Computed values

- Co5 Fe2 Ni3 (Amm2): GGA-PBEsol formation enthalpy 0.01 eV per atom
- Hg1 Mg2 S2 Te1 (P3m1), uniaxial strain ∥ [0001]: -0.5%: r²SCAN cell parameter a 4.242 Å, cell parameter along the c axis 20.65 Å, volumetric mass density 4.550 g/cc, mean distance to the closest neighbouring atom 2.527 Å, shortest bond length from Te to its first coordination sphere 2.707 Å, maximum first-shell Te–neighbour separation r_max 2.841 Å
- B2 Ga1 In1 N4 (P3m1): MACE-MPA-0 (machine-learned potential) B_0 218 GPa
- La1 Pd6 Sb1 (P4/mmm): MACE-MPA-0 (machine-learned potential) Voigt–Reuss–Hill shear modulus 38.24 GPa, Young's modulus (Voigt–Reuss–Hill average) 104.4 GPa, elastic stiffness c11 176.5 GPa, elastic stiffness c12 101.6 GPa, elastic stiffness c13 109.9 GPa, elastic stiffness c33 171.1 GPa
- wurtzite zinc monoselenide (P6₃mc): GGA-PBEsol calculated band-gap energy 1.28 eV; vs experiment: band gap 2.8 eV (wurtzite)
- I (elemental iodine) (I4/mmm): r²SCAN+D3(BJ) electronic DOS in a window of about ±0.2 eV centered on the Fermi energy 0.479 states/eV per atom, mean Fermi velocity ⟨v_F⟩ 12.86 10⁵ m/s
- Nb2 Re1 Se8 W1 (P-6m2): r²SCAN+rVV10 mean atomic volume 21.4 Å³ per atom
- Mn6ZnSnN2 (P4/mmm), +3% uniaxial strain along [100]: GGA-PBEsol mean atomic volume 10.9 Å³ per atom